Computed values

Calculations on Na2BaP4O12 (space group P4/nbm) with DFT (r2SCAN) yield an electronic permittivity by r2SCAN of 2.46. Calculations on Tl2C15F2 (space group P1) with hybrid DFT (HSE06) yield a calculated least direct gap of 0.17 eV. Calculations on iron monoantimonide (FeSb) (space group P6_3/mmc) with DFT (PBEsol) yield a density of 8.77 g/cm³ and a states at Fermi level of 0.63 per eV per atom. In experiments on it, the density is 8.05 g/cm³ (hexagonal, X-ray diffraction). Calculations on K3(B12H12)Cl (space group R-3m) with GW (G₀W₀@r²SCAN) yield a calculated band gap of 8.1 eV. With r²SCAN+rVV10, we obtain for BaPd2S4 (space group P2_1/m) a net magnetic moment of 0.0 μB per atom. Calculations on Na2Rh2F13 (space group P1) with DFT (r2SCAN) yield a formation energy of -1.9 eV per atom. Calculations on Li3CoH6 (space group Fm-3m) (no spin) with DFT (r2SCAN) yield a formation energy of -0.4 eV per atom. Calculations on Mn3Cr2N5 (space group Cmc2_1) with r²SCAN+rVV10 yield a volume of 11 Å³ per atom.